DFT results

compound & space group & system & functional & remark & result \\
\hline
Si (silicon) & - & Fe(i)–H(i), net spin moment: 2 μB for charge +1, 3 μB for charge 0, metastable defect configuration for charge 0 & DFT-HSE06 & - & offset ΔQ of the potential energy curve minima for charge states +1 and 0 2.63 amu^½ Å; largest single-atom relaxation between charge states +1 and 0 0.76 angstrom \\
a Si dangling bond (backed by three N) near the interface of Si3N4 on the polar faces of Al0.25Ga0.75N & - & 1.0 Å into the amorphous Si3N4 from interface 2, the N face, (000-1), of Al0.25Ga0.75N against Si3N4, total charge 0, reaction: Si• + HF → Si-F + H & HISS & one path at one site in one model; the released atom ends up bonded, not free; the start is hardly a minimum; not checked against measurements & forward reaction barrier 0.02 eV \\
reaction Ti(cyclo[CCHCHCHCH])Cl3* → TiCl3* + cyclo[CCHCHCHCH]* on Si-terminated C54-TiSi2(111) & - & - & r²SCAN+rVV10//rev-vdW-DF2 & the same calculation in rev-vdW-DF2 missed its lab check & activation energy (Ea) relative to the adsorbed reactant state 1.28 eV \\
clean (100) surface of TiN & - & reaction [C2H6N]* + Ru(tmm)(CO)3 → [C2H6N]Ru(tmm)(CO)2* + CO (Ru(tmm)(CO)3 = tricarbonyl(trimethylenemethane)ruthenium) at a full inhibitor layer of bis(dimethylamino)dimethylsilane (bound by SiMe2(NMe2)2 → SiC4H12N* + C2H6N*; 1.1 per nm²), lateral cell area: 1.78 nm² & r²SCAN+rVV10 & its electronic state is in doubt & dTS(Ru–N), reacting atoms 4.86 angstrom; dTS(Ru–C), reacting atoms 3.24 angstrom \\
bare Cu(111) surface & - & (cyclopentadienyl)tris(dimethylamido)hafnium adsorbed on a full inhibitor layer of CF3COOH (bound by CF3COOH → C2O2F3* + ½ H2; 6.1 per nm²), lateral cell area: 1.48 nm² & r²SCAN+rVV10 & the adsorbed precursor is ionized, so this holds only at about one per cell & shortest H–F distance between the molecule and an inhibitor (H in the molecule, F in the inhibitor) 2.41 angstrom; height of the precursor's Hf relative to the undisturbed layer's topmost non-H atom 3.8 angstrom; Bader charge of the adsorbate 0.49 e \\
pseudomorphic Co film on TiN(111), with the next N layer fully replaced by O & - & - & rev-vdW-DF2 & the same calculation in r2SCAN+rVV10 missed its lab check on wetting; an idealized termination & formation energy per atom of monolayer 1 relative to the unstrained bulk metal (negative = wetting) 2.11 eV; energy change per atom on transferring metal from its unstrained bulk to monolayer 2 -0.06 eV; energy change per atom on transferring metal from its unstrained bulk to monolayer 3 0.60 eV; areal energy cost of depositing the first monolayer from the bulk metal (negative if favorable) 4.38 J m⁻²; per-atom atomization energy of the first adsorbed monolayer, to free atoms and the bare substrate 3.06 eV \\
the gas-phase dissociation Si(vinyl)Cl2⁻ → Si(vinyl)Cl + Cl⁻ & - & - & ωB97M-V//ωB97X-D3(BJ) & not checked against measurements & energy of dissociation at 0 K 1.94 eV \\
pseudomorphic Pd film on the bare TiC(100) surface & - & - & RPBE & the same calculation in r2SCAN+rVV10 missed its lab check on wetting; this method wrongly makes the bulk metal magnetic & formation energy per atom of monolayer 1 relative to the unstrained bulk metal (negative = wetting) 0.05 eV; energy change per atom on transferring metal from its unstrained bulk to monolayer 2 -0.03 eV; energy change per atom on transferring metal from its unstrained bulk to monolayer 3 0.04 eV; areal energy cost of depositing the first monolayer from the bulk metal (negative if favorable) 0.09 J m⁻² \\
gaseous InMe2Cl & - & name: chlorodimethylindium & CCSD(T)//ωB97X-D3(BJ) & not checked against measurements & first vertical ionization energy 9.82 eV; adiabatic ionization energy 9.00 eV; EA (adiabatic) 0.85 eV; anion vertical detachment energy 1.74 eV \\
gaseous WMe3 & - & name: trimethyltungsten & ωB97X-D3(BJ) & - & W–C interatomic distance (central atom to ligand) 2.107 angstrom; minimum C-W-C angle 116 deg; ∠(C–W–C)_max 117 deg \\
the transition state in the aqueous cleavage of the Zn-O bond of Zn(OH)(H2O)2-OGa(OH)2(H2O) (a cluster model of an oxide of In, Ga, Zn or Sn, such as IGZO or ITO) by acid hydrolysis with H3O⁺ & - & 3 further explicit waters, etchant at 1 mol/L, hydrolysis; at this point: Zn-O breaks & B3LYP-D4/C-PCM & - & Zn-O bond distance (bond to the leaving group) 3.178 angstrom; magnitude of the unstable-mode frequency 55 cm-1 \\
elementary step CH2CHCH2* → CH2CHCH* + H* at the Co/Si-terminated (100) surface of CoSi & - & - & rev-vdW-DF2 & the barrier may be too low, as DFT didn't follow the whole path & r(C···H) of the scissile bond in the transition structure 1.84 angstrom; absolute value of the transition-state imaginary frequency, frozen slab 443 cm-1; net atomic Bader charges summed over the adsorbate in the transition state -0.78 e; ΔE_ZPE‡ for the forward reaction -0.20 eV \\
tetragonal (P42/nmc) Hf0.5Zr0.5O2 with Sr on 6.25% of the cation sites and compensating vacancies on 3.12% of the O sites & - & clamped to the polar phase's (111) plane at 0% biaxial strain, in its own lowest orientation, one quasi-random Hf15Zr15Sr2O62 cell & DFT-PBEsol & not checked against measurements; the tetragonal cell is distorted, and is tetragonal only on average & smallest pseudocubic lattice constant 5.120 angstrom; second-longest pseudocubic lattice parameter 5.132 angstrom; largest pseudocubic lattice parameter 5.146 angstrom \\
amorphous HfO2 with 6.7 OH per nm² & - & C atom (in C4H10Al; bonded to 3 H and C; one of 2 alike) of the adsorbed product of the step O-H* + AlEt3 → O-AlEt2* + C2H6, coverage 0.84 per nm² & PBEsol ΔSCF on r²SCAN+rVV10 geometries & not checked against measurements; one small patch, and a learned potential made the glass; the product may have lower forms & ΔBE(C 1s) vs. C bonded to 3 H and C in AlEt3(g) -1.51 eV \\
zinc-blende AlP & F-43m & interstitial Si, charge +2, no free-carrier scattering & r²SCAN + T-matrix and Boltzmann transport & this method missed its lab check on dopants that give free carriers; the defect's scattering is probably a little low; rough, as an atom is too loosely held to be harmonic & defect concentration giving ΔκL/κL,0 = −10% at 300 K 3.3e+18 cm^-3; defect concentration giving ΔκL/κL,0 = −50% at 300 K 5.1e+19 cm^-3 \\
W (tungsten) & Im-3m & under (112)[11-1] shear, all other stress components relaxed & DFT-r2SCAN & past the first instability in r2SCAN & strain energy at 31.5% shear strain 550.2 meV atom⁻¹; strain energy at 35% shear strain 647.5 meV atom⁻¹; strain energy at 38.5% shear strain 746.9 meV atom⁻¹; strain energy at 42% shear strain 845.8 meV atom⁻¹ \\